With DFT (LDA), we obtain for ZrCrIr₆ (P4/mmm, no. 123) a density of states within about 0.2 eV of the Fermi energy of 0.657 states/eV per atom, a DOS spin polarization near EF of 15.95 %, a G_VRH of 200.8 GPa, a Hill-averaged Young's modulus of 502.9 GPa, a C11 of 604.2 GPa and a C12 of 150.3 GPa.
Calculations on SnGe₃Pb₆ (I4̄m2, no. 119) (ε_biax = -1.5% in the (001) plane) with BLYP yield a density of states within about 0.2 eV of the Fermi energy of 0.190 states/eV per atom.
Calculations on W₂RuCo₃ (R3̄m, no. 166) (constrained to the Nb₂RuCo₃ lattice) with WC yield a density of states within about 0.2 eV of the Fermi energy of 1.540 states/eV per atom, a DOS spin polarization near EF of -19.28 % and a maximum atom-resolved spin moment of 0.780 μ_B.
Calculations on Mo4AuGeC2 (P-6m2) (-2.4% uniaxial strain along [11-20], other dimensions held) with HISS yield a density of states within about 0.2 eV of the Fermi energy of 0.368 states/eV per atom, an elastic strain energy of 9.780 meV atom⁻¹ and a σ (uniaxial, tension positive) of -10.15 GPa.
Calculations on AlCo3 (Pm-3m) (+1.5% biaxial strain in the (001) plane) with SCAN yield a density of states within about 0.2 eV of the Fermi energy of 0.417 states/eV per atom, an average band velocity magnitude at EF of 3.241 10⁵ m/s, a DOS spin polarization near EF of -18.81 %, a maximum atom-resolved spin moment of 1.535 μ_B, an elastic strain energy of 2.718 meV atom⁻¹ and a half-trace of the in-plane stress tensor (compression negative) of 2.431 GPa.
With DFT-r2SCAN, we obtain for Co₂AlSi₂ (P3̄m1, no. 164) (ε_biax = -1% in the (0001) plane) a density of states within about 0.2 eV of the Fermi energy of 0.272 states/eV per atom, an elastic strain energy of 3.066 meV atom⁻¹ and a half-trace of the in-plane stress tensor (compression negative) of -4.043 GPa.
Calculations on SnAsTe₃ (P2₁/m, no. 11) with optB88-vdW yield a density of states within about 0.2 eV of the Fermi energy of 0.510 states/eV per atom.
Calculations on Ta₆AlGa (Amm2, no. 38) with LAK yield a density of states within about 0.2 eV of the Fermi energy of 0.397 states/eV per atom.